Computed values

orthorhombic Ru3P4 (space group Pbam)
functional: r2SCAN+rVV10
volume per atom: 14.6 Å^3/atom

orthorhombic GeIr2O6 (space group Pbcn)
functional: DFT-r2SCAN
volume per atom: 10.2 Å^3/atom

monoclinic Ta2MoO7 (space group P21/c)
functional: r2SCAN+U+rVV10
volume per atom: 11.7 Å^3/atom

tetragonal RuCuZn2 (space group I4/mmm)
functional: DFT-r2SCAN
volume per atom: 12.9 Å^3/atom